Computed values

V4Mo3Sn (space group Im-3m) | PBE | modulus of elasticity in shear 89 GPa | modulus of elasticity in tension 234 GPa
palladium(III) oxide (Pd2O3) (space group R-3c) | PBE | modulus of elasticity in shear 26 GPa | modulus of elasticity in tension 75 GPa
FeB2O4 (space group I-42d) | r2SCAN+U | modulus of elasticity in shear 96 GPa | modulus of elasticity in tension 245 GPa
TlCd2AuTe3 (space group Cmcm) | r2SCAN+rVV10 | modulus of elasticity in shear 13 GPa | modulus of elasticity in tension 35.2 GPa